| formula | system | theory | Wiberg bond order from Ni to the ligand's N | lowest Wiberg bond order from Ni to water | highest Wiberg bond order from Ni to water |
|---|---|---|---|---|---|
| [Ni(C2H3N)(H2O)5]2+ in water | octahedral, triplet, ligand bound by 1 N; ligand, in any protonation state: acetonitrile | ωB97M-V/SMD//B3LYP-D4 with no outer waters | 0.22 | 0.16 | 0.17 |